We ran HSE06 on r2SCAN geometries on a Zn atom (neighbours O at 1.96, 1.99, 2.01 and 2.04 Å; nearest metal Zn at 2.69 Å; 4.57 Å from the defect) at an O vacancy (charge +1; the missing O was bonded to 1 Ga and 2 Zn; nearest metals Zn at 1.4 Å, Ga at 1.8 Å, Zn at 3.0 Å, Zn at 3.3 Å and Ga at 3.4 Å) in a-GaZnO (Ga:Zn = 1:2) (remark: not checked against measurements; a learned potential made the glass; the isotropic part lacks core polarization; this form is never the stable one in HSE06) and found that its isotropic ⁶⁷Zn hyperfine coupling constant is 18.5 MHz, its principal ⁶⁷Zn HFCC (smallest in magnitude) is 17.9 MHz, its intermediate-magnitude principal value of the ⁶⁷Zn hyperfine tensor is 18.0 MHz and its largest-magnitude ⁶⁷Zn A-tensor principal component is 19.6 MHz. We ran LAK on r2SCAN geometries on a Zn atom (neighbours O at 1.92, 1.98, 1.98 and 2.00 Å; H at 1.70 Å; nearest metal Zn at 2.83 Å; 1.7 Å from the defect) at interstitial H (charge 0; as H on metal; nearest metals Zn at 1.7 Å, In at 2.3 Å, In at 2.5 Å, In at 3.1 Å and Zn at 3.2 Å) in a-InGaZnO (In:Ga:Zn = 5:1:6) (remark: a learned potential made the glass; the structure isn't a minimum in HSE06; the isotropic part lacks core polarization; this form is never the stable one in HSE06) and found that its isotropic ⁶⁷Zn hyperfine coupling constant is -59.7 MHz, its principal ⁶⁷Zn HFCC (smallest in magnitude) is -35.7 MHz, its intermediate-magnitude principal value of the ⁶⁷Zn hyperfine tensor is -64.6 MHz and its largest-magnitude ⁶⁷Zn A-tensor principal component is -78.9 MHz. We ran r2SCAN on a Zn atom (neighbours O at 1.88, 1.92, 2.07 and 2.18 Å; H at 1.74 Å; nearest metal Zn at 2.72 Å; 1.74 Å from the defect) at an O vacancy holding two H (charge +1; as two H on metals; the missing O was bonded to 2 In and 2 Zn; nearest metals In at 2.0 Å, In at 2.2 Å, Zn at 2.2 Å, Zn at 2.3 Å and Ga at 3.4 Å) in InGaZnO$_{4}$ in a low-density amorphous state at 5.24 g/cm³ (remark: a learned potential made the glass; the isotropic part lacks core polarization; this form is never the stable one in HSE06) and found that its isotropic ⁶⁷Zn hyperfine coupling constant is -54.1 MHz, its principal ⁶⁷Zn HFCC (smallest in magnitude) is -40.3 MHz, its intermediate-magnitude principal value of the ⁶⁷Zn hyperfine tensor is -48.7 MHz and its largest-magnitude ⁶⁷Zn A-tensor principal component is -73.4 MHz. When a Zn atom (neighbours O at 1.90, 1.91 and 1.98 Å; nearest metal Zn at 2.86 Å; 2.0 Å from the defect) at an O vacancy (charge +1; the missing O was bonded to 4 Zn; nearest metals Zn at 1.8 Å, Zn at 1.9 Å, Zn at 2.0 Å, Zn at 2.3 Å and Ga at 3.5 Å) in a-InGaZnO (In:Ga:Zn = 1:1:4) is calculated with r2SCAN (remark: not checked against measurements; a learned potential made the glass; the isotropic part lacks core polarization; this form is never the stable one in HSE06), the isotropic ⁶⁷Zn hyperfine coupling constant is 25.2 MHz, the principal ⁶⁷Zn HFCC (smallest in magnitude) is 18.3 MHz, the intermediate-magnitude principal value of the ⁶⁷Zn hyperfine tensor is 20.1 MHz and the largest-magnitude ⁶⁷Zn A-tensor principal component is 37.3 MHz. We ran r2SCAN on a Zn atom (neighbours O at 1.92, 1.97, 2.00 and 2.02 Å; nearest metal Zn at 3.08 Å; 4.44 Å from the defect) at an O vacancy (charge +1; the missing O was bonded to 2 Ga and 1 Zn; nearest metals Ga at 1.9 Å, Zn at 2.3 Å, Ga at 2.4 Å, Ga at 2.9 Å and Ga at 3.3 Å) in a-GaZnO (Ga:Zn = 2:1) (remark: not checked against measurements; a learned potential made the glass; the isotropic part lacks core polarization; this form is never the stable one in HSE06) and found that its isotropic ⁶⁷Zn hyperfine coupling constant is 22.9 MHz, its principal ⁶⁷Zn HFCC (smallest in magnitude) is 21.9 MHz, its intermediate-magnitude principal value of the ⁶⁷Zn hyperfine tensor is 22.2 MHz and its largest-magnitude ⁶⁷Zn A-tensor principal component is 24.8 MHz. We ran LAK on r2SCAN geometries on a Zn atom (neighbours O at 1.86, 1.93 and 1.96 Å; nearest metal Ga at 2.52 Å; 2.68 Å from the defect) at an O vacancy holding one H (charge 0; as H on metal; the missing O was bonded to 1 Ga and 3 Zn; nearest metals Ga at 1.7 Å, Zn at 2.2 Å, Zn at 2.3 Å, Zn at 2.7 Å and Zn at 3.3 Å) in a-GaZnO (Ga:Zn = 1:5) (remark: not checked against measurements; a learned potential made the glass; it may ionize in a larger cell; the isotropic part lacks core polarization; this form is never the stable one in HSE06) and found that its isotropic ⁶⁷Zn hyperfine coupling constant is 121 MHz, its principal ⁶⁷Zn HFCC (smallest in magnitude) is 106 MHz, its intermediate-magnitude principal value of the ⁶⁷Zn hyperfine tensor is 110 MHz and its largest-magnitude ⁶⁷Zn A-tensor principal component is 146 MHz. We ran HSE06 on r2SCAN geometries on a Zn atom (neighbours O at 1.90, 1.92 and 1.96 Å; nearest metal In at 2.86 Å; 3.41 Å from the defect) at an O vacancy holding one H (charge 0; as H on metal; the missing O was bonded to 4 Zn; nearest metals Zn at 1.7 Å, Zn at 1.8 Å, Zn at 2.3 Å, Zn at 3.2 Å and Zn at 3.4 Å) in a-InZnO (In:Zn = 1:2) (remark: not checked against measurements; a learned potential made the glass; the isotropic part lacks core polarization; this form is never the stable one in HSE06) and found that its isotropic ⁶⁷Zn hyperfine coupling constant is -20.1 MHz, its principal ⁶⁷Zn HFCC (smallest in magnitude) is -17.9 MHz, its intermediate-magnitude principal value of the ⁶⁷Zn hyperfine tensor is -18.7 MHz and its largest-magnitude ⁶⁷Zn A-tensor principal component is -23.7 MHz. We ran r2SCAN on a Zn atom (neighbours O at 1.90, 1.92, 1.99 and 2.08 Å; nearest metal Ga at 2.72 Å; 4.28 Å from the defect) at an O vacancy (charge +1; the missing O was bonded to 2 Ga and 2 Zn; nearest metals Ga at 1.8 Å, Zn at 1.9 Å, Ga at 2.4 Å, Zn at 2.4 Å and Ga at 3.5 Å) in a-InGaZnO (In:Ga:Zn = 1:3:6) (remark: not checked against measurements; a learned potential made the glass; the isotropic part lacks core polarization; this form is never the stable one in HSE06) and found that its isotropic ⁶⁷Zn hyperfine coupling constant is 6.7 MHz, its principal ⁶⁷Zn HFCC (smallest in magnitude) is 6.0 MHz, its intermediate-magnitude principal value of the ⁶⁷Zn hyperfine tensor is 6.3 MHz and its largest-magnitude ⁶⁷Zn A-tensor principal component is 7.9 MHz. We ran r2SCAN on a Zn atom (neighbours O at 1.90, 2.03 and 2.06 Å; nearest metal Zn at 2.61 Å; 2.2 Å from the defect) at an O vacancy (charge +1; the missing O was bonded to 1 In, 1 Ga and 1 Zn; nearest metals In at 2.1 Å, Zn at 2.2 Å, Ga at 2.5 Å, Zn at 3.4 Å and Zn at 3.5 Å) in amorphous In-Ga-Zn oxide (In:Ga:Zn = 2:1:2) (remark: not checked against measurements; a learned potential made the glass; it may ionize in a larger cell; the isotropic part lacks core polarization; this form is never the stable one in HSE06) and found that its isotropic ⁶⁷Zn hyperfine coupling constant is 148 MHz, its principal ⁶⁷Zn HFCC (smallest in magnitude) is 141 MHz, its intermediate-magnitude principal value of the ⁶⁷Zn hyperfine tensor is 142 MHz and its largest-magnitude ⁶⁷Zn A-tensor principal component is 162 MHz. When a Zn atom (neighbours O at 1.93, 1.98, 2.09 and 2.25 Å; nearest metal Zn at 2.87 Å; 1.9 Å from the defect) at an O vacancy (charge +1; the missing O was bonded to 1 In and 2 Zn; nearest metals Zn at 1.9 Å, In at 2.0 Å, Zn at 2.4 Å, Zn at 2.8 Å and In at 3.4 Å) in a-InGaZnO (In:Ga:Zn = 1:1:2) is calculated with LAK on r2SCAN geometries (remark: not checked against measurements; a learned potential made the glass; the isotropic part lacks core polarization; this form is never the stable one in HSE06), the isotropic ⁶⁷Zn hyperfine coupling constant is 55.6 MHz, the principal ⁶⁷Zn HFCC (smallest in magnitude) is 47.7 MHz, the intermediate-magnitude principal value of the ⁶⁷Zn hyperfine tensor is 52.4 MHz and the largest-magnitude ⁶⁷Zn A-tensor principal component is 66.6 MHz. When a Zn atom (neighbours O at 1.95, 1.97, 1.99 and 2.16 Å; H at 1.75 Å; nearest metal Ga at 2.85 Å; 1.75 Å from the defect) at interstitial H (charge 0; as H on metal; nearest metals Zn at 1.7 Å, Ga at 2.8 Å, Ga at 2.8 Å, Zn at 3.0 Å and Zn at 3.1 Å) in a-InGaZnO (In:Ga:Zn = 1:3:2) is calculated with LAK on r2SCAN geometries (remark: a learned potential made the glass; the structure isn't a minimum in HSE06; the isotropic part lacks core polarization; this form is never the stable one in HSE06), the isotropic ⁶⁷Zn hyperfine coupling constant is -53.0 MHz, the principal ⁶⁷Zn HFCC (smallest in magnitude) is -36.5 MHz, the intermediate-magnitude principal value of the ⁶⁷Zn hyperfine tensor is -49.1 MHz and the largest-magnitude ⁶⁷Zn A-tensor principal component is -73.6 MHz. We ran r2SCAN on a Zn atom (neighbours O at 1.89, 1.89 and 1.94 Å; nearest metal Zn at 2.94 Å; 2.18 Å from the defect) at an O vacancy (charge +1; the missing O was bonded to 1 In, 1 Ga and 1 Zn; nearest metals Ga at 2.0 Å, Zn at 2.2 Å, In at 2.3 Å, In at 2.9 Å and Zn at 3.2 Å) in a-InGaZnO (In:Ga:Zn = 2:1:3) (remark: not checked against measurements; a learned potential made the glass; the isotropic part lacks core polarization; this form is never the stable one in HSE06) and found that its isotropic ⁶⁷Zn hyperfine coupling constant is 15.6 MHz, its principal ⁶⁷Zn HFCC (smallest in magnitude) is 11.8 MHz, its intermediate-magnitude principal value of the ⁶⁷Zn hyperfine tensor is 13.3 MHz and its largest-magnitude ⁶⁷Zn A-tensor principal component is 21.6 MHz. When a Zn atom (neighbours O at 1.91, 2.00, 2.06 and 2.09 Å; nearest metal Zn at 2.66 Å; 4.35 Å from the defect) at an O vacancy (charge +1; the missing O was bonded to 2 Ga and 2 Zn; nearest metals Ga at 1.7 Å, Zn at 2.0 Å, Ga at 2.5 Å, Zn at 2.7 Å and Zn at 2.9 Å) in a-GaZnO (Ga:Zn = 1:1) is calculated with LAK on r2SCAN geometries (remark: not checked against measurements; a learned potential made the glass; the isotropic part lacks core polarization; this form is never the stable one in HSE06), the isotropic ⁶⁷Zn hyperfine coupling constant is 8.8 MHz, the principal ⁶⁷Zn HFCC (smallest in magnitude) is 8.5 MHz, the intermediate-magnitude principal value of the ⁶⁷Zn hyperfine tensor is 8.5 MHz and the largest-magnitude ⁶⁷Zn A-tensor principal component is 9.4 MHz.